Cu₂CdSiTeS₃ (space group Cm) by r2SCAN → elastic tensor component C11 124 GPa, elastic tensor component C12 40.2 GPa, elastic tensor component C13 56.7 GPa, elastic tensor component C22 115 GPa, elastic tensor component C23 62.5 GPa, elastic tensor component C33 88.9 GPa
Ba₄GeSiS₈ (space group Pmc2₁) by r2SCAN+rVV10 and r2SCAN → elastic tensor component C44 14.0 GPa, elastic tensor component C55 23.7 GPa, elastic tensor component C66 8.4 GPa
YAgTe2 (space group P-421m) by r2SCAN+rVV10 and r2SCAN → elastic tensor component C11 69.7 GPa, elastic tensor component C12 34.1 GPa, elastic tensor component C13 38.5 GPa, elastic tensor component C33 64.0 GPa, elastic tensor component C44 27.0 GPa, elastic tensor component C66 38.7 GPa
CaNb₃O₈ (space group Cm) by PBEsol+U → elastic tensor component C46 5.2 GPa
clinohedrite (CaZnSiO₄·H₂O) by r2SCAN → elastic tensor component C46 -2.2 GPa
Ba₅As₂O₂ (space group Ima2) by r2SCAN+rVV10 and r2SCAN → elastic tensor component C11 62.4 GPa, elastic tensor component C12 37.2 GPa, elastic tensor component C13 31.1 GPa, elastic tensor component C22 60.8 GPa, elastic tensor component C23 32.0 GPa, elastic tensor component C33 64.0 GPa
CaLaAsSe (space group R3m) by r2SCAN+rVV10 and r2SCAN → elastic tensor component C11 110 GPa, elastic tensor component C12 31.9 GPa, elastic tensor component C13 37.9 GPa, elastic tensor component C33 91.2 GPa, elastic tensor component C44 43.3 GPa, elastic tensor component C14 10.5 GPa
ZnP₂ (zinc diphosphide) (space group Pna2₁) by r2SCAN → elastic tensor component C11 136 GPa, elastic tensor component C12 49.1 GPa, elastic tensor component C13 49.0 GPa, elastic tensor component C22 129 GPa, elastic tensor component C23 55.7 GPa, elastic tensor component C33 124 GPa
InAl2N3 (space group Cc) by r2SCAN → elastic tensor component C11 358 GPa, elastic tensor component C12 119 GPa, elastic tensor component C13 82.3 GPa, elastic tensor component C22 356 GPa, elastic tensor component C23 88.0 GPa, elastic tensor component C33 370 GPa
Co₃TeO₆ (cobalt orthotellurate) (space group R3) by r2SCAN+U and HSE06 → elastic tensor component C15 0.0 GPa
In₃AsP₂ (space group Cc) by r2SCAN+rVV10 and r2SCAN → elastic tensor component C11 117 GPa, elastic tensor component C12 46.1 GPa, elastic tensor component C13 38.4 GPa, elastic tensor component C22 117 GPa, elastic tensor component C23 38.5 GPa, elastic tensor component C33 125 GPa
Ba₂BiInSe₅ (space group Cmc2₁) by r2SCAN+rVV10 and r2SCAN → elastic tensor component C44 18.0 GPa, elastic tensor component C55 34.4 GPa, elastic tensor component C66 22.9 GPa